DFT results

r2SCAN meta-GGA predicts that NbZrW in Imma has a D_calc of 10.56 g/cc, a mean nearest-neighbour (NN) spacing of 2.836 Å, a cell parameter a of 5.261 Å, a length of lattice vector b of 5.704 Å, a unit-cell edge length c of 7.715 Å and a mean distance d_avg of the 6 nearest atoms from the Zr site of 2.774 Å. r2SCAN meta-GGA predicts that Y₂NiAuC in P4/mmm has a D_calc of 8.117 g/cc, a mean nearest-neighbour (NN) spacing of 2.348 Å, a cell parameter a of 5.001 Å, a unit-cell edge length c of 3.644 Å and a mean distance d_avg of the 8 nearest atoms from the Au site of 3.094 Å. DFT (PBEsol) gives Ba₂PBr in R3̄m a D_calc of 4.420 g/cc, a mean nearest-neighbour (NN) spacing of 3.237 Å, a cell parameter a of 4.638 Å, a unit-cell edge length c of 23.33 Å and a mean distance d_avg of the 6 nearest atoms from the Br site of 3.474 Å. In experiments on it, the density is 4.33 g/cm³ (anti-α-NaFeO2 type) and a = 4.67, c = 23.38 Å (anti-α-NaFeO2 type). HSE06 hybrid DFT predicts that NaIF₂ in P6₃/mmc has a D_calc of 3.651 g/cc, a mean nearest-neighbour (NN) spacing of 2.212 Å, a cell parameter a of 4.015 Å and a mean distance d_avg of the 6 nearest atoms from the Na site of 2.503 Å. r2SCAN meta-GGA predicts that GaBNP in Pmc2₁ has a D_calc of 4.408 g/cc, a mean nearest-neighbour (NN) spacing of 1.798 Å, a cell parameter a of 3.231 Å, a length of lattice vector b of 5.682 Å, a unit-cell edge length c of 5.151 Å and a mean distance d_avg of the 2 nearest atoms from the Ga site of 1.987 Å. r2SCAN meta-GGA gives A15 V₃Au a D_calc of 10.25 g/cc, a mean nearest-neighbour (NN) spacing of 2.491 Å, a cell parameter a of 4.840 Å and a mean distance d_avg of the 12 nearest atoms from the Au site of 2.706 Å. In the lab, it shows a = 4.88 Å (A15). HSE06 hybrid DFT predicts that Rb₂ZnSiTe₄ in I4̄2m has a D_calc of 4.625 g/cc, a mean nearest-neighbour (NN) spacing of 2.803 Å, a cell parameter a of 8.888 Å, a unit-cell edge length c of 7.043 Å and a mean distance d_avg of the 4 nearest atoms from the Si site of 2.533 Å. HSE06 hybrid DFT predicts that Cs₂KInCl₆ in R3̄ has a D_calc of 3.104 g/cc, a mean nearest-neighbour (NN) spacing of 2.794 Å, a cell parameter a of 7.905 Å, a unit-cell edge length c of 18.76 Å, an average distance between K and its 6 nearest neighbours of 3.055 Å and an average distance between Cs and its 6 nearest neighbours of 3.695 Å.